Calculated properties

Calculations on a substitutional As impurity at the Sb site (As_Sb) in Y5Sb3 (No. 193) (1 in 12) with DFT (r2SCAN) yield an energy of substitution of -0.3 eV.

With hybrid DFT (HSE06), we obtain for a substitutional Ga impurity at the Ge site (Ga_Ge) in Y2Rh3Ge (No. 166) (1 in 4) an energy of substitution of 0.2 eV.

With hybrid DFT (HSE06), we obtain for Ag substituting for Ni in MgNi2Sb (Fm-3m) (1 in 16) an energy of substitution of 1.1 eV.

Calculations on a substitutional Pt impurity at the Ir site (Pt_Ir) in CrIr3 (No. 221) (1 in 24) with DFT-PBEsol (remark: doubtful) yield an energy of substitution of 0.0 eV.

Calculations on a substitutional H impurity at the Ge site (H_Ge) in zinc-blende Si0.5Ge0.5 (No. 216) (1 in 27) with DFT (LDA) (remark: doubtful: it includes the strain energy of another functional's geometry) yield an energy of substitution of 2.4 eV.

With WC, we obtain for In substituting for B in Ni2B (I4/mcm) (1 in 8) (remark: doubtful: it includes the strain energy of another functional's geometry) an energy of substitution of 4.4 eV.

With r²SCAN+SOC, we obtain for a substitutional Ta impurity at the Zr site (Ta_Zr) in Hf3Zr2Ge3 (No. 193) (1 in 8) (remark: doubtful: it includes the strain energy of another functional's geometry) an energy of substitution of 0.6 eV.

With PET-OMAD-S (machine-learned potential), we obtain for a substitutional Si impurity at the P site (Si_P) (site 3 of 6) in In3Ga4P6As (No. 44) (1 in 12) an energy of substitution of 1.5 eV.

With r²SCAN+D3(BJ)-ATM, we obtain for a substitutional O impurity at the N site (O_N) (site 2 of 4) in Sc5GaN6 (No. 47) (1 in 24) an energy of substitution of -3.0 eV.

With MS-PBEl, we obtain for In substituting for Ir in L12 TaIr3 (Pm-3m) (1 in 24) (remark: doubtful: it includes the strain energy of another functional's geometry) an energy of substitution of 2.1 eV.

With DFT (r2SCAN), we obtain for Te substituting for Se in PbSe2 (Pa-3) (1 in 16) an energy of substitution of 0.2 eV.

Calculations on a substitutional Co impurity at the Pt site (Co_Pt) (10-fold site) in YScPt2 (No. 11) (1 in 16) with hybrid DFT (HSE06) yield an energy of substitution of 3.2 eV.